{"compound": "bare amorphous HfO2 surface", "system": "tricarbonyl(trimethylenemethane)ruthenium adsorbed on a full inhibitor layer of aniline (bound by aniline → C6H6N* + H*; 1.7 per nm²), less one molecule per cell,, surface cell area 1.19 nm²", "method": "optB88-vdW//r2SCAN+rVV10", "remark": "not checked against measurements; one patch of a glass that a learned potential made; the reference layer relaxed to a lower form", "molecular adsorption energy (negative if bound) [eV]": -1.11}